DFT results

r²SCAN predicts that CsRb2PdF5 [P4/mbm] has a root mean square atomic displacement (Cs, ∥ c, 298 K) of 0.182 angstrom, a r.m.s. amplitude of thermal vibration of Cs transverse to the c-axis at T = 298 K of 0.149 angstrom, a root mean square atomic displacement (Rb, ∥ c, 298 K) of 0.135 angstrom, a r.m.s. amplitude of thermal vibration of Rb transverse to the c-axis at T = 298 K of 0.127 angstrom, a root mean square atomic displacement (Pd, ∥ c, 298 K) of 0.106 angstrom and a r.m.s. amplitude of thermal vibration of Pd transverse to the c-axis at T = 298 K of 0.115 angstrom.

r2SCAN+rVV10 gives Ta₃SBr₇ [Cm, monoclinic] an rms vibrational amplitude of Br in the a direction at 298 K of 0.097 angstrom, a √⟨u_b²⟩ of Br at 298 K of 0.097 angstrom and a root mean square atomic displacement (Br, ∥ c, 298 K) of 0.107 angstrom.

r²SCAN predicts that MgZnSeS [P3m1, trigonal] has a root mean square atomic displacement (S, ∥ c, 298 K) of 0.103 angstrom and a r.m.s. amplitude of thermal vibration of S transverse to the c-axis at T = 298 K of 0.104 angstrom.

r²SCAN gives NdNiAl [P-62m] a root mean square atomic displacement (Nd, ∥ c, 298 K) of 0.090 angstrom, a r.m.s. amplitude of thermal vibration of Nd transverse to the c-axis at T = 298 K of 0.086 angstrom, a root mean square atomic displacement (Ni, ∥ c, 298 K) of 0.087 angstrom, a r.m.s. amplitude of thermal vibration of Ni transverse to the c-axis at T = 298 K of 0.109 angstrom, a root mean square atomic displacement (Al, ∥ c, 298 K) of 0.086 angstrom and a r.m.s. amplitude of thermal vibration of Al transverse to the c-axis at T = 298 K of 0.092 angstrom.

r²SCAN gives KSmF4 [Pnma] an rms vibrational amplitude of K in the a direction at 298 K of 0.100 angstrom, a √⟨u_b²⟩ of K at 298 K of 0.129 angstrom, a root mean square atomic displacement (K, ∥ c, 298 K) of 0.106 angstrom, an rms vibrational amplitude of Sm in the a direction at 298 K of 0.073 angstrom, a √⟨u_b²⟩ of Sm at 298 K of 0.066 angstrom and a root mean square atomic displacement (Sm, ∥ c, 298 K) of 0.080 angstrom.

r²SCAN predicts that MgB₉N [R3̄m, rhombohedral] has a root mean square atomic displacement (Mg, ∥ c, 298 K) of 0.076 angstrom, a r.m.s. amplitude of thermal vibration of Mg transverse to the c-axis at T = 298 K of 0.116 angstrom, a root mean square atomic displacement (B, ∥ c, 298 K) of 0.058 angstrom, a r.m.s. amplitude of thermal vibration of B transverse to the c-axis at T = 298 K of 0.057 angstrom, a root mean square atomic displacement (N, ∥ c, 298 K) of 0.063 angstrom and a r.m.s. amplitude of thermal vibration of N transverse to the c-axis at T = 298 K of 0.048 angstrom.

r2SCAN+U gives BaY₂NiO₅ [Immm, orthorhombic] an rms vibrational amplitude of Ni in the a direction at 298 K of 0.050 angstrom, a √⟨u_b²⟩ of Ni at 298 K of 0.088 angstrom, a root mean square atomic displacement (Ni, ∥ c, 298 K) of 0.076 angstrom, an rms vibrational amplitude of O in the a direction at 298 K of 0.086 angstrom, a √⟨u_b²⟩ of O at 298 K of 0.094 angstrom and a root mean square atomic displacement (O, ∥ c, 298 K) of 0.083 angstrom.

r²SCAN predicts that Y₃SbO₃ [C2/m, monoclinic] has an rms vibrational amplitude of Y in the a direction at 298 K of 0.077 angstrom, a √⟨u_b²⟩ of Y at 298 K of 0.071 angstrom, a root mean square atomic displacement (Y, ∥ c, 298 K) of 0.084 angstrom, an rms vibrational amplitude of Sb in the a direction at 298 K of 0.081 angstrom, a √⟨u_b²⟩ of Sb at 298 K of 0.081 angstrom and a root mean square atomic displacement (Sb, ∥ c, 298 K) of 0.084 angstrom.

r2SCAN+rVV10 gives TiS₃ [P2₁/m, monoclinic] an rms vibrational amplitude of Ti in the a direction at 298 K of 0.091 angstrom, a √⟨u_b²⟩ of Ti at 298 K of 0.067 angstrom, a root mean square atomic displacement (Ti, ∥ c, 298 K) of 0.084 angstrom, an rms vibrational amplitude of S in the a direction at 298 K of 0.095 angstrom, a √⟨u_b²⟩ of S at 298 K of 0.098 angstrom and a root mean square atomic displacement (S, ∥ c, 298 K) of 0.100 angstrom.

r²SCAN gives Tm(SeO₃)F [P2₁/c, monoclinic] an rms vibrational amplitude of Tm in the a direction at 298 K of 0.067 angstrom, a √⟨u_b²⟩ of Tm at 298 K of 0.075 angstrom, a root mean square atomic displacement (Tm, ∥ c, 298 K) of 0.071 angstrom, an rms vibrational amplitude of Se in the a direction at 298 K of 0.067 angstrom, a √⟨u_b²⟩ of Se at 298 K of 0.073 angstrom and a root mean square atomic displacement (Se, ∥ c, 298 K) of 0.080 angstrom.

r2SCAN+U gives NiSO4 [Pmn21] an rms vibrational amplitude of Ni in the a direction at 298 K of 0.074 angstrom, a √⟨u_b²⟩ of Ni at 298 K of 0.078 angstrom, a root mean square atomic displacement (Ni, ∥ c, 298 K) of 0.074 angstrom, an rms vibrational amplitude of S in the a direction at 298 K of 0.067 angstrom, a √⟨u_b²⟩ of S at 298 K of 0.063 angstrom and a root mean square atomic displacement (S, ∥ c, 298 K) of 0.066 angstrom.

r²SCAN predicts that ErBi₂O₄I [P4/mmm, tetragonal] has a root mean square atomic displacement (I, ∥ c, 298 K) of 0.132 angstrom and a r.m.s. amplitude of thermal vibration of I transverse to the c-axis at T = 298 K of 0.105 angstrom.

r²SCAN gives Ti₆O [P3̄1m, trigonal] a root mean square atomic displacement (Ti, ∥ c, 298 K) of 0.069 angstrom, a r.m.s. amplitude of thermal vibration of Ti transverse to the c-axis at T = 298 K of 0.073 angstrom, a root mean square atomic displacement (O, ∥ c, 298 K) of 0.065 angstrom and a r.m.s. amplitude of thermal vibration of O transverse to the c-axis at T = 298 K of 0.072 angstrom.

r2SCAN+U predicts that sarcopside-type Ni₃(PO₄)₂ [P2₁/c, monoclinic] has an rms vibrational amplitude of Ni in the a direction at 298 K of 0.073 angstrom, a √⟨u_b²⟩ of Ni at 298 K of 0.068 angstrom, a root mean square atomic displacement (Ni, ∥ c, 298 K) of 0.069 angstrom, an rms vibrational amplitude of P in the a direction at 298 K of 0.065 angstrom, a √⟨u_b²⟩ of P at 298 K of 0.058 angstrom and a root mean square atomic displacement (P, ∥ c, 298 K) of 0.062 angstrom.

r2SCAN+U gives Mg₃FeO₄ [P2₁/m, monoclinic] an rms vibrational amplitude of O in the a direction at 298 K of 0.066 angstrom, a √⟨u_b²⟩ of O at 298 K of 0.070 angstrom and a root mean square atomic displacement (O, ∥ c, 298 K) of 0.067 angstrom.

r²SCAN gives Ca2AgF6 [P-1] an rms vibrational amplitude of F in the a direction at 298 K of 0.110 angstrom, a √⟨u_b²⟩ of F at 298 K of 0.109 angstrom and a root mean square atomic displacement (F, ∥ c, 298 K) of 0.102 angstrom.

r²SCAN predicts that vlodavetsite (Ca₂Al(SO₄)₂ClF₂·4H₂O) has a root mean square atomic displacement (F, ∥ c, 298 K) of 0.082 angstrom and a r.m.s. amplitude of thermal vibration of F transverse to the c-axis at T = 298 K of 0.144 angstrom.

r2SCAN+rVV10 predicts that KNdSiS₄ [P2₁, monoclinic] has an rms vibrational amplitude of Si in the a direction at 298 K of 0.096 angstrom, a √⟨u_b²⟩ of Si at 298 K of 0.101 angstrom, a root mean square atomic displacement (Si, ∥ c, 298 K) of 0.106 angstrom, an rms vibrational amplitude of S in the a direction at 298 K of 0.112 angstrom, a √⟨u_b²⟩ of S at 298 K of 0.124 angstrom and a root mean square atomic displacement (S, ∥ c, 298 K) of 0.113 angstrom.

r2SCAN+rVV10 predicts that Ca₅Al₂Sb₆ [Pbam, orthorhombic] has an rms vibrational amplitude of Ca in the a direction at 298 K of 0.106 angstrom, a √⟨u_b²⟩ of Ca at 298 K of 0.111 angstrom, a root mean square atomic displacement (Ca, ∥ c, 298 K) of 0.114 angstrom, an rms vibrational amplitude of Al in the a direction at 298 K of 0.110 angstrom, a √⟨u_b²⟩ of Al at 298 K of 0.106 angstrom and a root mean square atomic displacement (Al, ∥ c, 298 K) of 0.102 angstrom.

r²SCAN predicts that CaAlSiH [P3m1, trigonal] has a root mean square atomic displacement (Ca, ∥ c, 298 K) of 0.110 angstrom, a r.m.s. amplitude of thermal vibration of Ca transverse to the c-axis at T = 298 K of 0.104 angstrom, a root mean square atomic displacement (Al, ∥ c, 298 K) of 0.097 angstrom, a r.m.s. amplitude of thermal vibration of Al transverse to the c-axis at T = 298 K of 0.084 angstrom, a root mean square atomic displacement (Si, ∥ c, 298 K) of 0.117 angstrom and a r.m.s. amplitude of thermal vibration of Si transverse to the c-axis at T = 298 K of 0.080 angstrom.

r²SCAN predicts that Sr₂SnIrO₆ [P2₁/c, monoclinic] has an rms vibrational amplitude of Sr in the a direction at 298 K of 0.081 angstrom, a √⟨u_b²⟩ of Sr at 298 K of 0.084 angstrom, a root mean square atomic displacement (Sr, ∥ c, 298 K) of 0.081 angstrom, an rms vibrational amplitude of Sn in the a direction at 298 K of 0.056 angstrom, a √⟨u_b²⟩ of Sn at 298 K of 0.056 angstrom and a root mean square atomic displacement (Sn, ∥ c, 298 K) of 0.056 angstrom.

r²SCAN predicts that BaTe2O6 [Cmcm] has an rms vibrational amplitude of O in the a direction at 298 K of 0.108 angstrom, a √⟨u_b²⟩ of O at 298 K of 0.097 angstrom and a root mean square atomic displacement (O, ∥ c, 298 K) of 0.101 angstrom.

r2SCAN+rVV10 gives Mn₂VSe₆ [C2/m, monoclinic] an rms vibrational amplitude of Mn in the a direction at 298 K of 0.108 angstrom, a √⟨u_b²⟩ of Mn at 298 K of 0.086 angstrom, a root mean square atomic displacement (Mn, ∥ c, 298 K) of 0.108 angstrom, an rms vibrational amplitude of V in the a direction at 298 K of 0.121 angstrom, a √⟨u_b²⟩ of V at 298 K of 0.104 angstrom and a root mean square atomic displacement (V, ∥ c, 298 K) of 0.129 angstrom.

r²SCAN predicts that Ag2ZnSiSe4 [I-4] has a root mean square atomic displacement (Se, ∥ c, 298 K) of 0.139 angstrom and a r.m.s. amplitude of thermal vibration of Se transverse to the c-axis at T = 298 K of 0.121 angstrom.